Computed values

- F-terminated α-Al2O3(0001) (10.2 F/nm²), reaction Al* + F* + HNMe2(g) → Al(NMe2)* + HF(g) at a top Al atom (originally bonded to 3 F and 3 O), rebuilt surface, 1.37 nm² simulation cell: RPBE//r2SCAN+rVV10 (remark: not checked against measurements; the starting site has a lower form; the surface has many rebuilt forms, and lower ones may exist) ΔE_uptake of the ligand 0.50 eV